Calculated properties

1. lanthanum copper oxyselenide in P4/nmm: r2SCAN+U, at the ground state's structure estimated depth of the Ce³⁺ 5d level below the conduction band edge -0.05 eV
2. double perovskite LuBa2SbO6: PBEsol, at the ground state's structure estimated depth of the Ce³⁺ 5d level below the conduction band edge -0.83 eV
3. gadolinium oxyhydride in F-43m: PBEsol, at the ground state's structure estimated depth of the Ce³⁺ 5d level below the conduction band edge 0.52 eV
4. rubidium gadolinium mercury sulfide (RbGdHgS3) in Cmcm: r2SCAN+U, at the ground state's structure estimated depth of the Ce³⁺ 5d level below the conduction band edge -0.28 eV